Computed values

Q: What does PBE0-D3(BJ) give for the gas-phase reaction Ge(nPr)Cl3 → GeCl3 + nPr?
A: The Ge-C distance to the leaving ligand in the reactant is 1.929 Å, the total Wiberg-Mayer bond order to the leaving ligand is 0.88, the relaxed force constant of the bond that breaks is 262 N/m, the Bader charge on the leaving ligand in the reactant is -0.21 e and the electronic dissociation energy to unrelaxed fragments is 350 kJ/mol.

Q: What does r2SCAN ΔSCF on r2SCAN+rVV10 geometries give for a C atom (in C3H9Si; bonded to 3 H and Si; C-Si 1.86 Å; one of 2 alike) of the adsorbed product of the step SiMe3(NMe2) → SiMe3* + NMe2* on bare GaN (10-10) substrate (coverage 1.01 per nm²) (remark: not checked against measurements; the product may have lower forms)?
A: The core-level C 1s binding-energy shift (relative to C bonded to 3 H and Si in gaseous SiMe3(NMe2)) is -1.08 eV, the initial-state part of the C 1s shift (relative to C bonded to 3 H and Si in gaseous SiMe3(NMe2)) is 0.25 eV and the final-state (screening) part of the C 1s shift (relative to C bonded to 3 H and Si in gaseous SiMe3(NMe2)) is -1.33 eV.

Q: What does HSE06 give for a Ge dangling bond with two Ge back bonds and one O back bond near the Ge(001)/SiO2 interface after H addition (0.6 Å into the Ge from interface 1) (remark: one site in one model; a lower structure may be missing; not checked against measurements)?
A: The binding energy (positive if bound) relative to a free H atom (charge 0 before and after) is 3.13 eV, the binding energy (positive if bound) relative to a free H atom (Fermi level at the VBM of Ge) is 3.00 eV, the binding energy (positive if bound) relative to a free H atom (Fermi level at mid-gap of Ge) is 2.83 eV and the binding energy (positive if bound) relative to a free H atom (Fermi level at the CBM of Ge) is 2.50 eV.

Q: What does RPBE//rev-vdW-DF2 give for the elementary step NH3* + Cl* → NH2* + HCl* on Mo(110) (remark: probably too high; only an estimate, as no saddle converged)?
A: The activation barrier from the separately adsorbed reactants is 1.85 eV.

Task: estimate the transition-state theory on optB88-vdW//r2SCAN+rVV10 result for the reaction [C5H7O2]* + Ru(tmm)(CO)3 → [C5H7O2]Ru(tmm)(CO)2* + CO (Ru(tmm)(CO)3 = tricarbonyl(trimethylenemethane)ruthenium) at a full inhibitor layer of acetylacetone (enol) (bound by Hacac + NH2* → C5H7O2* + NH3; 3.4 per nm²), less one molecule per cell, on a-Si3N4 with 4.3 NH2/nm² and 4.3 NH/nm² (1.16 nm² cell, gas at 10 Pa) (remark: not checked against measurements; its edge-sharing tetrahedra may be unusually reactive; one patch of a glass that a learned potential made; the slab has a lower form; with estimated vibrations).
Answer: log10 of the rate constant of desorption of the gaseous product in s⁻¹ (250 °C) 12.7

Task: estimate the r2SCAN + dilute-defect thermodynamics with r2SCAN vibrations result for antisite Rh on the Al sublattice in RhAl (Pm-3m, no. 221) (remark: not checked against measurements).
Answer: log10 of the equilibrium concentration per lattice site at 400 °C (stoichiometric crystal) -17.3, log10 of the equilibrium concentration per lattice site at 400 °C (0.2 at.% excess Al) -28.0 and log10 of the equilibrium concentration per lattice site at 400 °C (0.2 at.% excess Rh) -6.7

Task: estimate the PBE0-D4//rev-vdW-DF2 result for gaseous InC12H27O3 in the saturated vapor over solid In2(OtBu)6 (molecular crystal, space group P-1, 1 formula unit per primitive cell, an ordered model of a disordered crystal) (remark: the same calculation in rev-vdW-DF2 missed its lab check on differences between like compounds; melting and decomposition are ignored; this method overstates metal-organics' vapor pressures, on average over tenfold; a very soft mode may overstate the entropy and pressure).
Answer: mole fraction (at the temperature where the vapor pressure is 1 Torr) 5.7e-10

Q: What does B2GP-PLYP-D3(BJ)//ωB97X-D3(BJ) give for the unimolecular decomposition of GaHFCl(g) to GaHCl(g) and F(g) (remark: not checked against measurements)?
A: The bond dissociation energy at 0 K is 5.45 eV.

Task: estimate the r2SCAN + spin-orbit coupling + Boltzmann transport with a constant mean free path result for LuNi2Ge2 (I4/mmm) (r2SCAN structure) (remark: not checked against measurements).
Answer: transverse orbital magnetoresistance Δρ/ρ (averaged over three axes, with field times mean free path at 100 T nm) 0.84 %, transverse orbital magnetoresistance Δρ/ρ (averaged over three axes, with field times mean free path at 1000 T nm) 21 %, longitudinal orbital magnetoresistance Δρ/ρ (averaged over three axes, with field times mean free path at 100 T nm) 0.39 % and longitudinal orbital magnetoresistance Δρ/ρ (averaged over three axes, with field times mean free path at 1000 T nm) 10 %

Q: What does LDA give for a 4-layer stack of BN in Ab Ca Ab Bc stacking (sites lettered from the bottom, anions in capitals) (remark: not checked against measurements)?
A: The lattice constant (fixed at the lone layer's) is 2.489 Å, the electrostatic potential step (vacuum above minus below) is 147.3 mV and the out-of-plane 2D polarization (positive upward) is 1.304 pC/m.

Task: estimate the r2SCAN+rVV10 result for AlI3 adsorbed on bare Cu(111) (coverage 1.14 per nm², intact) (remark: this method missed its lab check; partly dissociated, with a bond stretched by over 18%; counts from the monomer, though the vapour can be largely dimers).
Answer: adsorption energy (negative if bound) -2.82 eV

Task: estimate the CCSD(T)//ωB97X-D3(BJ) result for the ionizing collision of an electron with a free RuO2H molecule producing Ru(O)H + O⁺ + 2e (remark: not checked against measurements; a large triples correction).
Answer: thermochemical threshold energy at 0 K 18.91 eV

Q: What does r2SCAN molecular dynamics give for one impact of a neutral 50 eV Ar atom on bare (100) face of Si with tilted dimers in p(2×2) periodicity (incident along the normal, aimed at a point 0.1 Å from the highest Si atom, on a line that passes 0.10 Å from Si at the top and 1.82 Å from Si 1.4 Å below the top, slab at 0 K) (remark: not checked against measurements; one trajectory, not a mean)?
A: The kinetic energy of the reflected Ar is 1.15 eV, the share of its energy that the reflected Ar keeps is 2.3 %, the exit angle of the reflected Ar (from the normal) is 22 degrees and the scattering angle of the reflected Ar (from its incident direction) is 158 degrees.

Q: What does RPBE-D3//r2SCAN+rVV10 give for HCl adsorbed on hydroxylated monoclinic HfO2(-111), with 2.3 terminal OH, 2.3 bridging OH and 2.3 H2O per nm² (coverage 0.76 per nm², reacted: split into Cl (on Hf) and H (on O), 1 Cl-H bond opened) (remark: not checked against measurements; other products may be lower)?
A: The reactive adsorption energy from the gas (negative if exothermic) is -1.44 eV.

Q: What does DD-PBE0 give for interstitial O in amorphous In-Zn oxide (In:Zn = 2:1) (at a site where it rests at charge 0 as a peroxide ion, with O bonded to In at 2.21 Å, In at 2.27 Å, In at 2.27 Å, and O bonded to In at 2.09 Å, In at 2.36 Å, In at 2.64 Å, Fermi level at the conduction band minimum, against ½O2) (remark: a learned potential made the glass; not checked against measurements, and a related check on crystals missed; one site in one model)?
A: The formation energy (charge 0) is 0.96 eV and the formation energy (charge -2) is -1.08 eV.

Q: What does ωB97M-V//ωB97X-D3(BJ) give for an intermediate of the gas-phase reaction MoO2Br2 + Si(NH2)3 → MoO2Br + SiBr(NH2)3 (doublet, with both the old and the new bonds; second reactant: a molecular model of a K centre, which is a threefold Si with an unpaired electron; surface modeled: silicon nitride) (remark: not checked against measurements)?
A: The enthalpy at 298 K relative to the separated reactants is -201.5 kJ/mol.

Q: What does RPBE on r2SCAN geometries give for Ru impurity in MoN (Pnma, no. 62) (rich limits set by the pure elements or spontaneous vacancies, ignoring other compounds) (remark: the same calculation in r2SCAN missed its lab check; the perfect host can distort, which makes this less sure; this route is in doubt)?
A: The equilibrium activation energy of diffusion by Mo vacancies, from its most stable site (Mo-rich) is 2.95 eV and the equilibrium activation energy of diffusion by Mo vacancies, from its most stable site (N-rich) is 2.51 eV.

Task: estimate the ωB97M-V//ωB97X-D3(BJ) result for the gas-phase dissociation WCl2Br3⁻ → WCl2Br2⁻ + Br (remark: not checked against measurements; far from the other functionals).
Answer: dissociation energy at 0 K 3.18 eV

Task: estimate the scalar-relativistic MP2 result for a single gas-phase pair of neutral He and Xe atoms (lowest electronic state found, spin-unrestricted) (remark: less sure, as one determinant describes the pair poorly; unlike r2SCAN's).
Answer: net number of unpaired spins (0.125 Å apart) 0.00

Q: What does LAK + Landauer transport give for the asymmetric 65° grain boundary (-1 1 -8)/(7 1 2) in C11b MoSi2 (remark: the same calculation in r2SCAN missed its lab check on pure metals' clean boundaries; a form of nearly equal energy has another resistance; sensitive to the cell, as the crystal has few channels)?
A: The specific resistance is 52.1 fΩ m², the mean electron reflection probability (incident from the (-1 1 -8) grain) is 85.9 %, the mean electron reflection probability (incident from the (7 1 2) grain) is 84.2 % and the Landauer conductance per area is 0.01634 ×10¹⁵ S/m².

Task: estimate the RPBE//rev-vdW-DF2 result for BH2OC(CH3)(CHC(CH3)(O))(ads) → BHOC(CH3)(CHC(CH3)(O))(ads) + H(ads) on Ru(10-11) (remark: further bonds break past the saddle; the top lies below the separated reactants or products).
Answer: activation barrier from the adsorbed reactant -0.02 eV and energy of the transition state relative to the gas-phase reactant -0.87 eV

Q: What does ωB97M-V/SMD//B3LYP-D4 with 12 explicit outer waters give for the aqueous equilibrium [TaO(OH)3(H2O)2] + Cl⁻ + H⁺ ⇌ [TaCl(OH)4(H2O)] + H2O (remark: not checked against measurements, and ωB97M-V/SMD's mean absolute error on binding constants is 1.8 log units)?
A: The log10 of the equilibrium constant at 25 °C is 0.0 and the standard Gibbs energy of reaction at 25 °C is -0.2 kJ/mol.

Q: What does ωB97M-V//ωB97X-D3(BJ) give for gaseous Ru(allyl)(CO) (name: (allyl)(carbonyl)ruthenium) (remark: not checked against measurements; a ground state's spin is unsure)?
A: The anion vertical detachment energy is 1.07 eV.

Q: What does r2SCAN+rVV10 give for wurtzite Al0.67Sc0.33N with Zn on 12.5% of the cation sites and compensating vacancies on 4.17% of the N sites (stress-free, one quasi-random Al26Sc16Zn6N46 cell, uniform polarization reversal through the layered hexagonal structure)?
A: The spontaneous polarization (half the charge switched along c) is 86.6 μC/cm², the mean travel of the anions relative to the cations is 0.862 Å and the effective charge of an anion over its travel is -3.07 e.